Computed values

Li3Pd3Be2 (P-62m)
functional: r2SCAN
ΔHf: -0.45 eV/atom

CaPdTeO6 (P-31c)
functional: r2SCANh
theoretical energy band gap: 3.25 eV

Zn16CO15 (Cm)
functional: B3LYP
theoretical energy band gap: 2.00 eV

orthorhombic LuAP
functional: r2SCAN
electronic dielectric permittivity εel (r2SCAN meta-GGA): 3.83